Calculated properties

| Formula | System | Theory | Remark | Result |
|---|---|---|---|---|
| clean monoclinic ZrO2(-111) surface | surface Zr atom (bonded to 6 O, and to F of the adsorbate; 1.4 Å below the adsorbate-free surface's top heavy atom; one of 2 alike) beside intact adsorbed SiF4, areal coverage of 0.75 per square nanometer | PBEsol ΔSCF on r2SCAN+rVV10 geometries | its lab check passed, but had no case like this; its calibration, in a metal, may not carry over; at best metastable, as a reacted form is lower; less sure for a transition metal in a compound | BE(Zr 3d5/2) relative to E_vac of the surface prior to adsorption (single-line experimental calibration) 186.59 eV |
| hydroxylated anatase TiO2(001), with 4.7 terminal OH per nm² | Zr atom (in C8H26N4Zr; bonded to 4 N, and to 2 O of the surface) of reacted Zr(NMe2)4 (turned into C8H26N4Zr (with H2 from the slab, on O)), coverage 0.78 per nm² | HSE06 ΔSCF on r2SCAN+rVV10 geometries | its lab check passed, but had no case like this; the real surface's full reconstruction is left out; its calibration, in a metal, may not carry over; other products may be lower; less sure for a transition metal in a compound | BE(Zr 3d5/2) relative to E_vac of the surface prior to adsorption (single-line experimental calibration) 186.63 eV |
| bare W(110) | Zr atom (bonded to 4 N) of intact adsorbed Zr(NMe2)4, coverage 0.88 per nm² | RPBE ΔSCF on r2SCAN+rVV10 geometries | its lab check passed, but had no case like this; its calibration, in a metal, may not carry over; at best metastable, as a reacted form is lower; less sure for a transition metal in a compound | Zr 3d5/2 core-level binding energy relative to E_F (calibrated against one experimental peak) 179.66 eV |
| hydroxylated α-Al2O3(0001), with 15.3 bridging OH per nm² | Zr atom (in C9H24N3Zr; bonded to 3 N, and to 3 O of the surface) of the adsorbed product of the step O-H* + Zr(NEtMe)4 → O-Zr(NEtMe)3* + HNEtMe, coverage 0.73 per nm² | HSE06 ΔSCF on r2SCAN+rVV10 geometries | its lab check passed, but had no case like this; its calibration, in a metal, may not carry over; the product may have lower forms; less sure for a transition metal in a compound | BE(Zr 3d5/2) relative to E_vac of the surface prior to adsorption (single-line experimental calibration) 184.41 eV |